Calculated properties

| compound | system | theory | remark | C_Q(¹⁷O) [MHz] |
|---|---|---|---|---|
| amorphous InGaZnO4 of low density (4.75 g/cm³) | O atom (bonded to 1 In, 1 Ga and 1 Zn; 3.83 Å from the defect) at interstitial H (charge +1; as a hydroxyl; nearest metals Ga at 2.4 Å, Zn at 2.6 Å, Ga at 3.2 Å, In at 3.2 Å and Ga at 3.4 Å) | LAK on r²SCAN geometries | such values missed their lab check; a learned potential made the glass; includes a lasting rearrangement of the glass | 4.68 |